At the mBJ level, orthorhombic ZnSiN2 (Pna2_1) (+4.5% shear, axes [001] and [100]) shows an average electron effective mass of 0.37 m_e.
According to SCAN, KCNS (Pbcm) (+3% uniaxial strain along [100], other dimensions held) (remark: doubtful) has an average electron effective mass of 0.88 m_e.
At the PBEsol level, CdHg2Zn2S5 (C2221) shows an average electron effective mass of 0.07 m_e.
At the r²SCAN+D3(BJ) level, SiBr4 (C2/c) (at 8 GPa) shows an average electron effective mass of 1.16 m_e.
At the PBEsol level, NaLa2TaO6 (P2_1/c) shows an average electron effective mass of 2.41 m_e.
At the TASK level, Na4CdAs2 (R-3m) (+1.2% biaxial strain in the (0001) plane) shows an average electron effective mass of 0.26 m_e.
At the HSE06 level, In3BP3As (Amm2) shows an average electron effective mass of 0.11 m_e.
At the vdW-DF2 level, K2TlBr3 (Immm) shows an average electron effective mass of 0.56 m_e.